First-principles data

With hybrid DFT (HSE06), we obtain for In2Ga2N3As (R3m) a density of states within about 0.2 eV of the Fermi energy of 0.060 states/eV per atom.

Calculations on YRh2GaPb (P4/nmm) with AM05 yield a density of states within about 0.2 eV of the Fermi energy of 0.637 states/eV per atom.

Calculations on FeMnPtPd2Ni3 (Pm) (P = 1.5 GPa) with hybrid DFT (HSE06) (remark: doubtful: the cell isn't fully relaxed) yield a density of states within about 0.2 eV of the Fermi energy of 0.364 states/eV per atom, a spin polarization near the Fermi level of -35.63 % and a largest local spin magnetic moment μ_spin of 4.238 Bohr magnetons.

With DFT (PBEsol), we obtain for 1T-TaS2 (uniaxial strain ∥ [11-20]: -1.5%) a density of states within about 0.2 eV of the Fermi energy of 0.499 states/eV per atom and an avg. Fermi velocity v_F of 5.301 10⁵ m/s.

With HISS+SOC, we obtain for MAX-phase Ti2GaN (+1.6% [1-100] uniaxial strain, lateral dimensions fixed) a density of states within about 0.2 eV of the Fermi energy of 0.328 states/eV per atom.

Calculations on USbS (P4/nmm) with hybrid DFT (HSE06) yield a density of states within about 0.2 eV of the Fermi energy of 0.136 states/eV per atom, a spin polarization near the Fermi level of 77.99 % and a largest local spin magnetic moment μ_spin of 2.637 Bohr magnetons.

Calculations on Mn2Co3NiAu2N (Fmm2) (-1.5% biaxial strain in the (001) plane) with hybrid DFT (HSE06) yield a density of states within about 0.2 eV of the Fermi energy of 0.332 states/eV per atom, a spin polarization near the Fermi level of -44.89 % and a largest local spin magnetic moment μ_spin of 3.632 Bohr magnetons.

With DFT (r2SCAN), we obtain for AgZrNO (P4/mmm) (at 5 GPa) a density of states within about 0.2 eV of the Fermi energy of 0.221 states/eV per atom and an avg. Fermi velocity v_F of 6.304 10⁵ m/s.

Calculations on In4BN2As3 (R3m) with DFT (PBEsol) yield a density of states within about 0.2 eV of the Fermi energy of 0.175 states/eV per atom.

Calculations on V2PdAu (P4/mmm) (using the V2PdCu cell parameters) with DFT (LDA) yield a density of states within about 0.2 eV of the Fermi energy of 0.859 states/eV per atom and an avg. Fermi velocity v_F of 3.617 10⁵ m/s.

Calculations on MnIrCoAl (P4/nmm) (uniaxial strain ∥ [001]: +1.6%) with DFT (PBEsol) yield a density of states within about 0.2 eV of the Fermi energy of 0.652 states/eV per atom, a spin polarization near the Fermi level of 84.84 %, a largest local spin magnetic moment μ_spin of 3.004 Bohr magnetons, an orbital moment of the most magnetic element of 0.049 Bohr magnetons, a strain energy per atom of 1.534 meV per atom and a uniaxial stress (tension positive) of 2.569 GPa.

With TASK, we obtain for HfNbPtS6 (P3m1) (-4.5% equibiaxial strain in (0001)) a density of states within about 0.2 eV of the Fermi energy of 0.217 states/eV per atom.